Computed values

With GAM, we obtain for Zn₂Pd₂MgBa (P3̄m1) (remark: without LO-TO splitting) a highest zone-center phonon of 229 cm⁻¹.
With PET-OMat-S (machine-learned potential), we obtain for ZnRu₄La₂Si₃ (P4̄m2) (remark: without LO-TO splitting) a highest zone-center phonon of 355 cm⁻¹.
With CHGNet 0.3.0 (machine-learned potential), we obtain for CdHgS2 (P-4m2) (remark: without LO-TO splitting) a highest zone-center phonon of 269 cm⁻¹.
Calculations on HfTe₂ (P6₃mc) ((0001) biaxial strain, ε = -2%) with r2SCAN+rVV10 (remark: without LO-TO splitting) yield a highest zone-center phonon of 194 cm⁻¹.
Calculations on C40 VSi₂ (P6₂22) (ε_[112̄0] = +2.4%, uniaxial) with CHGNet 0.3.0 (machine-learned potential) (remark: without LO-TO splitting) yield a highest zone-center phonon of 316 cm⁻¹.
Calculations on purple plague (Al₂Au) (Fm3̄m) (ε_biax = +2.4% in the (001) plane, all other strains zero) with DFT (r2SCAN) (remark: without LO-TO splitting) yield a highest zone-center phonon of 250 cm⁻¹.
With DFT (LDA), we obtain for hcp Ru (P63/mmc) (remark: without LO-TO splitting) a highest zone-center phonon of 270 cm⁻¹.
With DFT-PBEsol, we obtain for marcasite-type FeSe₂ (at 2 GPa) (remark: without LO-TO splitting) a highest zone-center phonon of 335 cm⁻¹.